monoclinic FeNi24Zn5O30 (#12); r2SCAN+U; maximum on-site magnetic moment: 3.41 Bohr magnetons; magnetic polarization J: 0.08 T; magnetic energy difference ΔE = E_other − E_FM (lowest-energy other order): -84 meV per magnetic atom
orthorhombic SnZnBa6O2 (#44); r2SCAN meta-GGA; maximum on-site magnetic moment: 0.25 Bohr magnetons; magnetic polarization J: 0.00 T; magnitude of the spin polarisation of the Fermi-level density of states: 0.00 %; magnetic energy difference ΔE = E_other − E_FM (lowest-energy other order): -6 meV per magnetic atom